Simulation summary

With r²SCAN+rVV10, we obtain for amorphous S35Si15Te50 (remark: a learned potential made the glass; the alloy has partly unmixed; this method failed its lab check; its conductivities tend to be low) a thermal conductivity at 100 K from Allen-Feldman theory of 0.120 W/(m·K), a thermal conductivity at 150 K from Allen-Feldman theory of 0.129 W/(m·K), a thermal conductivity at 200 K from Allen-Feldman theory of 0.133 W/(m·K), a thermal conductivity at 250 K from Allen-Feldman theory of 0.136 W/(m·K), a thermal conductivity at 400 K from Allen-Feldman theory of 0.140 W/(m·K) and a thermal conductivity at 500 K from Allen-Feldman theory of 0.141 W/(m·K).
With r²SCAN+rVV10, we obtain for amorphous Si58Y37Al5 oxynitride with 15% N (remark: a learned potential made the glass; this method failed its lab check; its conductivities tend to be low) a thermal conductivity at 100 K from Allen-Feldman theory of 0.403 W/(m·K), a thermal conductivity at 150 K from Allen-Feldman theory of 0.552 W/(m·K), a thermal conductivity at 200 K from Allen-Feldman theory of 0.654 W/(m·K), a thermal conductivity at 250 K from Allen-Feldman theory of 0.727 W/(m·K), a thermal conductivity at 400 K from Allen-Feldman theory of 0.853 W/(m·K) and a thermal conductivity at 500 K from Allen-Feldman theory of 0.897 W/(m·K).
With r²SCAN+rVV10, we obtain for amorphous B–C–N–H (48 at.% B, 8 at.% C, 39 at.% N and 5 at.% H, 3.013 g/cc) (remark: a learned potential made the glass; the glass is under strong stress; this method failed its lab check; its conductivities tend to be low) a thermal conductivity at 100 K from Allen-Feldman theory of 0.454 W/(m·K), a thermal conductivity at 150 K from Allen-Feldman theory of 0.890 W/(m·K), a thermal conductivity at 200 K from Allen-Feldman theory of 1.34 W/(m·K), a thermal conductivity at 250 K from Allen-Feldman theory of 1.76 W/(m·K), a thermal conductivity at 400 K from Allen-Feldman theory of 2.64 W/(m·K) and a thermal conductivity at 500 K from Allen-Feldman theory of 2.98 W/(m·K).
With r²SCAN+rVV10, we obtain for amorphous Si–B–C–H (10 at.% Si, 42 at.% B, 41 at.% C and 7 at.% H, 2.721 g/cc) (remark: a learned potential made the glass; the glass is under strong stress; this method failed its lab check; its conductivities tend to be low) a thermal conductivity at 600 K from Allen-Feldman theory of 2.25 W/(m·K).
With r²SCAN+rVV10, we obtain for amorphous Ge32S35Sb33 (remark: a learned potential made the glass; this method failed its lab check; its conductivities tend to be low) a thermal conductivity at 100 K from Allen-Feldman theory of 0.156 W/(m·K), a thermal conductivity at 150 K from Allen-Feldman theory of 0.167 W/(m·K), a thermal conductivity at 200 K from Allen-Feldman theory of 0.172 W/(m·K), a thermal conductivity at 250 K from Allen-Feldman theory of 0.174 W/(m·K), a thermal conductivity at 400 K from Allen-Feldman theory of 0.177 W/(m·K) and a thermal conductivity at 500 K from Allen-Feldman theory of 0.178 W/(m·K).
Calculations on amorphous Al0.84Si0.16O1.58 with r²SCAN+rVV10 (remark: a learned potential made the glass; this method failed its lab check; its conductivities tend to be low) yield a thermal conductivity at 100 K from Allen-Feldman theory of 0.527 W/(m·K), a thermal conductivity at 150 K from Allen-Feldman theory of 0.830 W/(m·K), a thermal conductivity at 200 K from Allen-Feldman theory of 1.06 W/(m·K), a thermal conductivity at 250 K from Allen-Feldman theory of 1.23 W/(m·K), a thermal conductivity at 400 K from Allen-Feldman theory of 1.53 W/(m·K) and a thermal conductivity at 500 K from Allen-Feldman theory of 1.62 W/(m·K).
With r²SCAN+rVV10, we obtain for amorphous As29Ge39Te32 (remark: a learned potential made the glass; this method failed its lab check; its conductivities tend to be low) a thermal conductivity at 600 K from Allen-Feldman theory of 0.175 W/(m·K).
Calculations on amorphous C41N13O7Si39 (2.547 g/cc) with r²SCAN+rVV10 (remark: a learned potential made the glass; this method failed its lab check; its conductivities tend to be low) yield a thermal conductivity at 600 K from Allen-Feldman theory of 1.29 W/(m·K).
With r²SCAN+rVV10, we obtain for amorphous Sb13Se48Te39 (remark: a learned potential made the glass; this method failed its lab check; its conductivities tend to be low) a thermal conductivity at 100 K from Allen-Feldman theory of 0.141 W/(m·K), a thermal conductivity at 150 K from Allen-Feldman theory of 0.147 W/(m·K), a thermal conductivity at 200 K from Allen-Feldman theory of 0.149 W/(m·K), a thermal conductivity at 250 K from Allen-Feldman theory of 0.150 W/(m·K), a thermal conductivity at 400 K from Allen-Feldman theory of 0.151 W/(m·K) and a thermal conductivity at 500 K from Allen-Feldman theory of 0.152 W/(m·K).
With r²SCAN+rVV10, we obtain for Ta-Al-Ba-O glass (cation ratio Ta:Al:Ba = 71:18:11) (remark: a learned potential made the glass; this method failed its lab check; its conductivities tend to be low) a thermal conductivity at 600 K from Allen-Feldman theory of 0.731 W/(m·K).
Calculations on amorphous Hf0.56Al0.35Si0.09O1.825 with r²SCAN+rVV10 (remark: a learned potential made the glass; this method failed its lab check; its conductivities tend to be low) yield a thermal conductivity at 100 K from Allen-Feldman theory of 0.352 W/(m·K), a thermal conductivity at 150 K from Allen-Feldman theory of 0.509 W/(m·K), a thermal conductivity at 200 K from Allen-Feldman theory of 0.635 W/(m·K), a thermal conductivity at 250 K from Allen-Feldman theory of 0.731 W/(m·K), a thermal conductivity at 400 K from Allen-Feldman theory of 0.894 W/(m·K) and a thermal conductivity at 500 K from Allen-Feldman theory of 0.947 W/(m·K).
With r²SCAN+rVV10, we obtain for amorphous Ge8Sb2Te11 (remark: a learned potential made the glass; this method failed its lab check; its conductivities tend to be low) a thermal conductivity at 600 K from Allen-Feldman theory of 0.171 W/(m·K).
With r²SCAN+rVV10, we obtain for amorphous Zr0.36Hf0.26Al0.23Y0.15O1.81 (remark: a learned potential made the glass; this method failed its lab check; its conductivities tend to be low) a thermal conductivity at 600 K from Allen-Feldman theory of 1.06 W/(m·K).
With r²SCAN+rVV10, we obtain for amorphous Al58Zr35Hf7 oxide (remark: a learned potential made the glass; this method failed its lab check; its conductivities tend to be low) a thermal conductivity at 600 K from Allen-Feldman theory of 1.36 W/(m·K).
With r²SCAN+rVV10, we obtain for amorphous Ta44Si31Hf25 oxide (remark: a learned potential made the glass; this method failed its lab check; its conductivities tend to be low) a thermal conductivity at 100 K from Allen-Feldman theory of 0.332 W/(m·K), a thermal conductivity at 150 K from Allen-Feldman theory of 0.440 W/(m·K), a thermal conductivity at 200 K from Allen-Feldman theory of 0.517 W/(m·K), a thermal conductivity at 250 K from Allen-Feldman theory of 0.575 W/(m·K), a thermal conductivity at 400 K from Allen-Feldman theory of 0.680 W/(m·K) and a thermal conductivity at 500 K from Allen-Feldman theory of 0.718 W/(m·K).
Calculations on amorphous As28Sb6Se14Te52 with r²SCAN+rVV10 (remark: a learned potential made the glass; this method failed its lab check; its conductivities tend to be low) yield a thermal conductivity at 100 K from Allen-Feldman theory of 0.128 W/(m·K), a thermal conductivity at 150 K from Allen-Feldman theory of 0.132 W/(m·K), a thermal conductivity at 200 K from Allen-Feldman theory of 0.134 W/(m·K), a thermal conductivity at 250 K from Allen-Feldman theory of 0.134 W/(m·K), a thermal conductivity at 400 K from Allen-Feldman theory of 0.135 W/(m·K) and a thermal conductivity at 500 K from Allen-Feldman theory of 0.136 W/(m·K).
Calculations on amorphous Al67Si17La16 oxide with r²SCAN+rVV10 (remark: a learned potential made the glass; this method failed its lab check; its conductivities tend to be low) yield a thermal conductivity at 600 K from Allen-Feldman theory of 1.22 W/(m·K).
With r²SCAN+rVV10, we obtain for amorphous As31Si11Se31S27 (remark: a learned potential made the glass; this method failed its lab check; its conductivities tend to be low) a thermal conductivity at 600 K from Allen-Feldman theory of 0.147 W/(m·K).
With r²SCAN+rVV10, we obtain for amorphous Al0.6Y0.4O1.5 (remark: a learned potential made the glass; this method failed its lab check; its conductivities tend to be low) a thermal conductivity at 600 K from Allen-Feldman theory of 1.19 W/(m·K).
Calculations on amorphous Si0.72Y0.28OxNy (N/(N+O) = 0.6) with r²SCAN+rVV10 (remark: a learned potential made the glass; this method failed its lab check; its conductivities tend to be low) yield a thermal conductivity at 100 K from Allen-Feldman theory of 0.392 W/(m·K), a thermal conductivity at 150 K from Allen-Feldman theory of 0.579 W/(m·K), a thermal conductivity at 200 K from Allen-Feldman theory of 0.718 W/(m·K), a thermal conductivity at 250 K from Allen-Feldman theory of 0.822 W/(m·K), a thermal conductivity at 400 K from Allen-Feldman theory of 1.00 W/(m·K) and a thermal conductivity at 500 K from Allen-Feldman theory of 1.07 W/(m·K).
Calculations on amorphous Ti0.47La0.2Al0.18Nb0.15O1.885 with r²SCAN+rVV10 (remark: a learned potential made the glass; this method failed its lab check; its conductivities tend to be low) yield a thermal conductivity at 600 K from Allen-Feldman theory of 1.07 W/(m·K).
With r²SCAN+rVV10, we obtain for an amorphous solid of 100.0% C by atoms, at 2.8 g/cm³ (remark: a learned potential made the glass; this method failed its lab check; its conductivities tend to be low) a thermal conductivity at 100 K from Allen-Feldman theory of 0.442 W/(m·K), a thermal conductivity at 150 K from Allen-Feldman theory of 0.857 W/(m·K), a thermal conductivity at 200 K from Allen-Feldman theory of 1.29 W/(m·K), a thermal conductivity at 250 K from Allen-Feldman theory of 1.69 W/(m·K), a thermal conductivity at 400 K from Allen-Feldman theory of 2.55 W/(m·K) and a thermal conductivity at 500 K from Allen-Feldman theory of 2.90 W/(m·K).
With r²SCAN+rVV10, we obtain for amorphous Zn0.5In0.31W0.19O1.535 (remark: a learned potential made the glass; this method failed its lab check; its conductivities tend to be low) a thermal conductivity at 600 K from Allen-Feldman theory of 0.738 W/(m·K).
With r²SCAN+rVV10, we obtain for amorphous Zr0.67Hf0.33O2 (remark: a learned potential made the glass; this method failed its lab check; its conductivities tend to be low) a thermal conductivity at 600 K from Allen-Feldman theory of 1.14 W/(m·K).